DFT results

C13H20Br2N4Ni [P-1, triclinic] | r2SCAN+rVV10 | effective density of valence states at 300 K 3e+20 per cm³ | distance to the next valence band of its spin 0.01 eV | distance to the valence top of the other spin 0.34 eV
TiMnIrZn [F-43m, cubic] | r2SCAN | nearest neighbours (Mn–Zn) 2.65 Å | nearest neighbours (Ti–Ir) 2.65 Å | nearest neighbours (Ti–Mn) 2.65 Å
V5Cr4Pd [P4/mmm, tetragonal] | r2SCAN | mean interband ε2 from 800 to 2500 nm 38
Sc4CoRu [P4/mmm, tetragonal] | r2SCAN (remark: metallic, and in good metals electrons carry most of the heat) | bulk over shear modulus 1.68 | longitudinal sound speed 5.49 km/s | transverse sound speed 3.16 km/s | mean sound speed 3.51 km/s | Debye temperature 388 K | minimum lattice thermal conductivity 0.91 W/(m K)
ordered HfAs0.5P0.5 [R3m, rhombohedral] | r2SCAN | sunlight absorbed by an opaque piece 47 % | daylight through a 10 nm film 22 % | width of hyperbolic range 0.00 eV | mean interband ε2 from 800 to 2500 nm 36
K2Ga2Sn [I4/mmm, tetragonal] | HSE06 | calculated band gap with spin-orbit coupling 0.00 eV
Ag2Au3Zn3 [Immm] | r2SCAN | formation energy -0.15 eV/atom
SrPtBi2 [Cmmm, orthorhombic] | r2SCAN+rVV10 | quadrupole coupling size (Bi) 550 MHz | highest NQR line (Bi) 91.2 MHz
Mg6AuAl2 [P-62m, hexagonal] | r2SCAN | states at the Fermi level per eV per atom of its element (Au 5d) 0.038 | states at the Fermi level per eV per atom of its element (Al 3p) 0.71
Li13Sn5 [P-3m1, trigonal] | r2SCAN | electrons per atom (filled shells, Sn 5s) 1.5 | band centre from the Fermi level (filled shells, Sn 5s) -7.21 eV | electrons per atom (filled shells, Sn 5p) 3.8 | band centre from the Fermi level (filled shells, Sn 5p) -1.89 eV
WPd4Cu [Pmmm, orthorhombic] | r2SCAN | density 12.9 g/cm³
CaMg2Pt [Pnma, orthorhombic] | r2SCAN | shear modulus 25.7 GPa | Young's modulus 67.6 GPa | Poisson ratio 0.31 | density 5.29 g/cm³ | hydrostatic bulk modulus 60.3 GPa | universal anisotropy index 0.22